Computed values

formula	system	method	remark	result
bare Ru(0001)	reaction [S]* + Ru(tmm)(CO)3 → [S]Ru(tmm)(CO)2* + CO (Ru(tmm)(CO)3 = tricarbonyl(trimethylenemethane)ruthenium) at a full inhibitor layer of benzenethiol (bound by PhSH → C6H5* + S* + ½ H2; 1.9 per nm²), 1.57 nm² cell	optB88-vdW//r2SCAN+rVV10	not checked against measurements; an unconfirmed saddle	apparent activation energy relative to the separated reactants 0.76 eV; energy barrier with respect to the adsorbed state 1.47 eV
amorphous Si3N4 with 4.3 NH2 and 4.3 NH per nm²	reaction N-H* + Ru(C6H6)(chd) → N-Ru(C6H6)(chd·H)* (Ru(C6H6)(chd) = (benzene)(1,3-cyclohexadiene)ruthenium) at a full inhibitor layer of acetic acid (bound by AcOH + NH2* → C2H3O2* + NH3; 4.3 per nm²), less one molecule per cell,, 1.16 nm² cell	optB88-vdW//r2SCAN+rVV10	not checked against measurements; a spectator ligand has slipped on or left its metal; its edge-sharing tetrahedra may be unusually reactive; one patch of a glass that a learned potential made; the slab has a lower form	apparent activation energy relative to the separated reactants 0.88 eV; energy barrier with respect to the adsorbed state 1.92 eV; ΔETS, inhibited minus uninhibited surface, each at its best site 0.30 eV; reaction energy with the products still adsorbed, referenced to the separated reactants 0.06 eV